Calculated properties

zinc-blende GaAs in F-43m, substitutional silver impurity at the gallium site (Ag_Ga), charge -1, spin 1/2, about C1 symmetry, nucleus: As with 3 Ga at 2.40 to 2.43 Å and 1 Ag at 2.51 Å, 4.09 Å from the atom with the most spin
functional: DD-PBE0 on HSE06 geometries
remark: sensitive to the k-mesh
quadrupole coupling eQVzz/h of ⁷⁵As: -77.0 MHz
net spin on the atom (in its Voronoi cell): 0.052 electrons

GaP (F-43m) with Si on 3.12% of the Ga sites (7.7×10²⁰ cm⁻³), periodic array of neutral dopants, at the undoped r2SCAN lattice, no spin-orbit coupling
functional: HSE06 on r²SCAN geometries
remark: this method missed its lab check
computed change in the band gap (undoped host with as many electrons in jellium): -0.030 eV

Si0.5Ge0.5(100)-2×1 with 1 ML of H (one on every dimer atom), Cl atom (in Cl3Ti; bonded to Ti; one of 3 alike) of the adsorbed product of the step Si-H* + TiCl4 → Si-TiCl3* + HCl, adsorbate coverage of 0.82 per nm²
functional: r²SCAN ΔSCF on r²SCAN+rVV10 geometries
remark: not checked against measurements; one random arrangement of the alloy; the product may have lower forms; less sure, as electrons probably drifted into a level that the hole pulls down
core-level Cl 2p3/2 binding-energy shift (relative to Cl bonded to Ti in gaseous TiCl4): -2.20 eV
final-state (screening) part of the Cl 2p3/2 shift (relative to Cl bonded to Ti in gaseous TiCl4): -1.76 eV

hydroxylated α-cristobalite SiO2(101) (single silanols, 4.9 OH/nm²), band of the bend of CH bonded to two C and Hf (the 2nd highest in wavenumber of 6 such; 2 modes per cell) at the reacting site after the step O-H* + HfCp2Cl2 → O-Hf(C5H5)2Cl* + HCl, computational cell 1.6 nm² in area
functional: r²SCAN+rVV10
remark: not checked against measurements; the product may have lower forms
infrared intensity (per cell, field normal to the surface): 0.1 km/mol

gas-phase dissociation SbMe2(NHtBu)⁺ → SbMe(NHtBu)⁺ + CH3
functional: ωB97M-V//ωB97X-D3(BJ)
remark: not checked against measurements
dissociation energy at 0 K: 1.40 eV

Ti(0001) + 7.6 F nm⁻² (terrace), etch step *TiF2 + *F → TiF3(g) (the Ti is an adatom, and takes F from the terrace), periodic surface cell, 1.19 nm² in area
functional: transition-state theory on r²SCAN+rVV10
remark: not checked against measurements; a higher saddle may lie on the way; r2SCAN+rVV10's magnetism here may be an artefact; the products lie above the transition state
log10 of the rate constant of crossing the barrier in s⁻¹ (25 °C): -2.3
log10 of the rate constant of crossing the barrier in s⁻¹ (250 °C): 4.4
log10 of the rate constant of crossing the barrier in s⁻¹ (600 °C): 8.0

bare Al(111), ordered monolayer of the alcohol C8H18O (R-OH → RO* + ½ H2, R = octyl), 3.63 molecules per nm², 1 per cell
functional: rev-vdW-DF2
remark: not checked against measurements; a thicker slab binds a little more weakly
reaction energy per molecule (from the uncoated surface and the gas, negative if favourable): -1.77 eV
reaction energy per area (from the uncoated surface and the gas, negative if favourable): -6.4 eV/nm²

the gas-phase protolysis PtF6 + HN(CH3)2 → Pt(N(CH3)2)F5 + HF
functional: PBE0-D3(BJ)//ωB97X-D3(BJ)
remark: the same calculation in ωB97M-V missed its lab check on activation energies; strong spin-orbit coupling is left out
activation enthalpy at 298 K (from separated reactants, triplet path): -109.1 kJ/mol

bare, unpassivated (001) surface of the C54 polymorph of TiSi2, surface Ti atom (bonded to 7 Si, and to O of the adsorbate; 0.1 Å below the adsorbate-free surface's top heavy atom; one of 2 alike) beside reacted SO2 (split into 2 × O (on Si and Ti) and S (on Si and Ti)), adsorbate coverage of 0.64 per nm²
functional: RPBE ΔSCF on r²SCAN+rVV10 geometries
remark: its lab check passed, but had no case like this; the thin slab distorts; the surface is metastable, as it has a lower form; its calibration, in a metal, may not carry over; other products may be lower
core-level Ti 2p3/2 binding energy (from the Fermi level, calibrated to one measured line): 453.85 eV

inverse spinel Zn2SnO4 in P4122, substitutional barium impurity at the zinc site (Ba_Zn), 4c site, 4-fold coordinated by oxygen, average site–O distance 1.99 Å
functional: r²SCAN
distance from the Ba atom to its nearest neighbour, O (charge +1): 2.34 Å
displacement of the Ba atom from the lattice site (charge +1): 0.09 Å
distance from the Ba atom to its nearest neighbour, O (charge 0): 2.34 Å
displacement of the Ba atom from the lattice site (charge 0): 0.07 Å

bare Ni(111) surface, ordered monolayer of the sulfonic acid C6H6O3S (R-SO3H → RSO3* + ½ H2, R = phenyl), 4.81 molecules/nm², 2 per cell
functional: r²SCAN+rVV10 on rev-vdW-DF2 geometries
remark: not checked against measurements; uncertain by about 0.2 μB
change in the ferromagnetic slab's spin moment on coating: 0.0 μB per molecule

clean 4H-SiC(11-20) surface, Cl atom (in Cl3Si; bonded to Si; one of 2 alike) of reacted SiCl4 (split into Cl3Si (on C and Si) and Cl (on Si)), adsorbate coverage of 0.93 per nm²
functional: PBEsol ΔSCF on r²SCAN+rVV10 geometries
remark: not checked against measurements; other products may be lower
core-level Cl 2p3/2 binding-energy shift (relative to Cl bonded to Si in gaseous SiCl4): -1.09 eV

thermal ALD of W on W(110) from WOCl4, then Si2H6, doses: 10 Pa for 2 s then 100 Pa for 10 s, with 5 s purges
functional: a mean-field microkinetic model on RPBE//rev-vdW-DF2 (worse than guessing on published processes)
remark: this model missed its lab check; some by-products' volatility is assumed
lowest temperature of the ALD window (scanned from 50 to 400 °C): 350 °C
highest temperature of the ALD window (scanned from 50 to 400 °C): 400 °C

amorphous multicomponent oxide with In, Ga and Zn cations in a mole ratio of 3:1:1, Ga atom (bonded to 5 O; to 6 O without the defect; 2.26 Å from the defect) at an O vacancy (charge 0; the missing O was bonded to 1 In and 2 Ga; nearest metals In at 1.4 Å, Ga at 1.8 Å, Ga at 2.3 Å, In at 3.5 Å and In at 3.5 Å)
functional: r²SCAN
remark: not checked against measurements; a learned potential made the glass; it may ionize in a larger cell; with the core hole its sign may differ
initial-state Ga 1s binding-energy shift (relative to its element's mean in the defect-free film): 0.01 eV
initial-state Ga 1s binding-energy shift (relative to the same atom without the defect): 0.33 eV

O-capped TiN(111), 1 ML O at next-layer N sites, H on one O in three, band of the antisymmetric Ti-O stretch of OH bonded to three Ti (mixed with the antisymmetric Ti-O stretch of O bonded to Mo and three Ti; 5 modes per cell) at the reacting site after the step O-H* + MoO2Cl2 → O-MoO2Cl* + HCl, computational cell 0.9 nm² in area
functional: r²SCAN+rVV10
remark: an idealized termination; the product may have lower forms
mean length of the stretching bonds: 2.113 Å
Cartesian force constant between the bond's two atoms (along the bond): 3.5 eV/Å²

alpha-Al2O3 in R-3c, substitutional rhenium impurity at the aluminum site (Re_Al), N↑ − N↓ equivalent to 2 μB at q = +2 and 3 μB at q = +1
functional: HISS
remark: this method missed its lab check
transition level above valence band (+2/+1): 2.36 eV
transition level below conduction band (+2/+1): 7.08 eV

interstitial H near the HfO2/Ga-terminated GaAs(001) interface, 0.1 Å into the GaAs from interface 2, the lower cation-terminated (001) face of GaAs against HfO2, bonded to 1 O at charge +1, bonded to 1 Ga + 1 Hf at charge -1
functional: HSE
remark: one site in one model; shallow levels aren't counted
stable charge with the Fermi level at the VBM of GaAs: 1 e
stable charge with the Fermi level at the CBM of GaAs: -1 e

substitutional N replacing O at the monoclinic HfO2 (011) twin boundary, O-site substitutional, d = 3.4 Å from the boundary plane, q = -1, 1 solute per 1.13 nm² of boundary area
functional: r²SCAN
remark: not checked against measurements; no finite-size charge correction; the two grains differ in potential
segregation energy from a substitutional site in bulk HfO2 (negative if bound): -0.49 eV

Ga dangling bond with two As and one O back-bond near the Al2O3/Ga-terminated GaAs(001) interface, 0.8 Å into the GaAs from interface 1, the upper cation-terminated (001) face of GaAs against Al2O3, total charge 0, reaction: among the atoms of Ga• + HF, a step that breaks As-Ga, Al-O and F-H and forms Al-F
functional: r²SCAN
remark: one path at one site in one model; the start is hardly a minimum; not checked against measurements
energy of the initial state relative to the neutral dangling bond alone and HF in the gas: -0.14 eV

Co on Si at the coincident-site interface of tetragonal MoSi2 (110) and β Si3N4 (0001), solute coverage 1 atom per 0.53 nm², 3:1 coincidence cell, 29.9° rotation, Si3N4 strained 3.1% and 2.8%
functional: r²SCAN
remark: not checked against measurements; an idealized interface, with no sites tried inside the Si3N4
segregation energy from a substitutional site in bulk MoSi2 (negative if bound) (most stable site): -1.08 eV

amorphous Ga-Zn oxide (Ga:Zn = 2:1), O atom (bonded to 2 Ga and 1 Zn; 2.58 Å from the defect) at an O vacancy with one H 2.8 Å away (charge -1; as H on metal; the missing O was bonded to 2 Ga and 1 Zn; the metals nearest to the vacant site are Ga at 1.5 Å, Ga at 1.5 Å, Zn at 2.6 Å, Ga at 3.5 Å and Zn at 3.5 Å)
functional: r²SCAN
remark: not checked against measurements; a learned potential made the glass; metals trap two of the electrons; without the cell's charged background, about 0.2 eV higher per unit of positive charge; with the core hole its sign may differ
initial-state O 1s binding-energy shift (relative to its element's mean in the defect-free film): -0.31 eV
initial-state O 1s binding-energy shift (relative to the same atom without the defect): -0.06 eV

amorphous multicomponent oxide with In, Ga and Zn cations in a mole ratio of 3:2:1, O atom (bonded to 2 In and 1 Ga; to 2 In and 2 Ga without the defect; 2.90 Å from the defect) at interstitial H (charge -1; as a hydroxyl; nearest metals Zn at 2.2 Å, Zn at 2.4 Å, Zn at 2.5 Å, In at 3.0 Å and In at 3.1 Å)
functional: r²SCAN
remark: not checked against measurements; a learned potential made the glass; the structure isn't a minimum in HSE06; it may ionize in a larger cell; metals trap two of the electrons, and in HSE06 such forms are almost never as stable as charge +1; without the cell's charged background, about 0.2 eV higher per unit of positive charge; with the core hole its sign may differ
initial-state O 1s binding-energy shift (relative to its element's mean in the defect-free film): -0.22 eV
initial-state O 1s binding-energy shift (relative to the same atom without the defect): -0.36 eV

regular Ge-Ge bond with 2 added F atoms near the GeO2/Ge(001) interface, located in Ge, interface 1 at a distance of 1.1 Å
functional: HISS
remark: one site in one model; shallow levels aren't counted
stable charge across the gap of Ge: 0.00 e

gas-phase dissociative ionization e⁻ + Ru(vtms)(CO)4 → Ru(CO)4 + SiMe3(vinyl)⁺ + 2 e⁻, vtms: vinyltrimethylsilane
functional: r²SCAN-D4//ωB97X-D3(BJ)
remark: not checked against measurements
thermochemical threshold energy at 0 K: 10.06 eV